First-principles data

Pb2Ac2O7 in Fd-3m was studied in r²SCAN+rVV10, where its density equals 9.32 g/cm³, its energy above competing phases equals -129 meV/atom and its cohesive energy equals 5.44 eV/atom.

trigonal Dy<sub>5</sub>CrB<sub>6</sub>O<sub>18</sub> in P-3 was studied in DFT (r2SCAN), where its density equals 5.98 g/cm³ and its energy above competing phases equals 41 meV/atom.

Within r²SCAN+rVV10, KGaSe2 in I-4m2 is found to have a density of 4.30 g/cm³, an energy above competing phases of 64 meV/atom and a cohesive energy of 3.41 eV/atom.

orthorhombic HfCaO<sub>3</sub> in Pnma was studied in r²SCAN+rVV10, where its density equals 7.03 g/cm³, its energy above competing phases equals -38 meV/atom and its cohesive energy equals 7.20 eV/atom.

CaRhAl in Pnma was studied in DFT (r2SCAN), where its density equals 4.87 g/cm³, its energy above competing phases equals 73 meV/atom, its cohesive energy equals 4.41 eV/atom and its states at Fermi level equals 0.48 per eV per atom.

Within DFT (r2SCAN), rhombohedral Ir<sub>4</sub>SiTe<sub>7</sub> in R3 is found to have a density of 10.69 g/cm³, an energy above competing phases of 84 meV/atom, a cohesive energy of 4.40 eV/atom and a states at Fermi level of 0.55 per eV per atom.

Ba10LaMoSn4P12 in P1 was studied in r²SCAN+rVV10, where its density equals 4.70 g/cm³, its energy above competing phases equals 120 meV/atom and its cohesive energy equals 4.17 eV/atom.

Within r²SCAN+rVV10, rhombohedral BiCu<sub>2</sub>Na<sub>4</sub>Rb<sub>6</sub>Sb<sub>3</sub> in R-3m is found to have a density of 4.13 g/cm³, an energy above competing phases of 24 meV/atom and a cohesive energy of 2.24 eV/atom.

Within DFT (r2SCAN), Hf3Ta2Si6S in Pmmn is found to have a density of 9.51 g/cm³, an energy above competing phases of 98 meV/atom, a cohesive energy of 6.22 eV/atom and a states at Fermi level of 0.33 per eV per atom.

Within DFT (r2SCAN), tetragonal PtSr<sub>2</sub>O<sub>4</sub> in I4<sub>1</sub>/acd is found to have a density of 7.34 g/cm³, an energy above competing phases of 12 meV/atom and a cohesive energy of 5.06 eV/atom.

tetragonal SnCaTe<sub>2</sub> in P4/mmm was studied in r²SCAN+rVV10, where its density equals 5.35 g/cm³, its energy above competing phases equals 10 meV/atom and its cohesive energy equals 3.75 eV/atom.

Within DFT (r2SCAN), orthorhombic NiK<sub>2</sub>As<sub>2</sub> in Cmcm is found to have a density of 3.46 g/cm³, a cohesive energy of 2.79 eV/atom and a states at Fermi level of 0.466 per eV per atom.

Within r²SCAN+rVV10, monoclinic HgAg<sub>2</sub>GeSe<sub>2</sub>S<sub>2</sub> in C2 is found to have a density of 6.15 g/cm³, an energy above competing phases of 21 meV/atom and a cohesive energy of 3.09 eV/atom.

orthorhombic ordered Hf<sub>0.75</sub>Zr<sub>0.25</sub>Ni in Pmm2 was studied in DFT (r2SCAN), where its density equals 11.09 g/cm³, its energy above competing phases equals 1 meV/atom, its cohesive energy equals 5.91 eV/atom and its states at Fermi level equals 0.53 per eV per atom.

Within DFT (r2SCAN), Ir3PtSn4 in R3 is found to have a density of 14.50 g/cm³, an energy above competing phases of 234 meV/atom, a cohesive energy of 5.13 eV/atom and a states at Fermi level of 0.35 per eV per atom.

Within r²SCAN+rVV10, Mg3Al2As4 in P-3m1 is found to have a density of 3.53 g/cm³, an energy above competing phases of 187 meV/atom and a cohesive energy of 3.31 eV/atom.

tetragonal Pd<sub>8</sub>GeTe in P-4 was studied in r²SCAN+rVV10, where its density equals 10.89 g/cm³, its energy above competing phases equals 60 meV/atom, its cohesive energy equals 4.46 eV/atom and its states at Fermi level equals 0.50 per eV per atom.

Pt2In2Al in P-3m1 was studied in DFT (r2SCAN), where its density equals 11.59 g/cm³, its energy above competing phases equals 73 meV/atom, its cohesive energy equals 4.69 eV/atom and its states at Fermi level equals 0.17 per eV per atom.

In the lab, La (P63/mmc) shows a density of 6.19 g/cm³ (α) and a cohesive energy of 103 kcal/mol. α-La was studied in r²SCAN+rVV10, where its density equals 6.30 g/cm³, its cohesive energy equals 4.24 eV/atom and its states at Fermi level equals 1.391 per eV per atom.

Within r²SCAN+rVV10, Lu2HgSe2S2 in C2/m is found to have a density of 7.20 g/cm³ and a cohesive energy of 4.63 eV/atom.

Hf10Ga4Sn3 in P31m (no spin) was studied in DFT (r2SCAN), where its density equals 11.61 g/cm³, its cohesive energy equals 5.44 eV/atom and its states at Fermi level equals 0.835 per eV per atom.

Within r²SCAN+rVV10, orthorhombic W<sub>3</sub>TeS<sub>5</sub> in Cmc2<sub>1</sub> is found to have a density of 7.91 g/cm³, an energy above competing phases of 22 meV/atom and a cohesive energy of 5.53 eV/atom.

Cs8Zr4Ti6Si6O35Te in P1 was studied in DFT (r2SCAN), where its density equals 4.09 g/cm³, its energy above competing phases equals 50 meV/atom and its cohesive energy equals 6.13 eV/atom.

triclinic NiZnB<sub>2</sub>O<sub>5</sub> in P-1 was studied in DFT (PBEsol), where its density equals 4.45 g/cm³ and its energy above competing phases equals 139 meV/atom.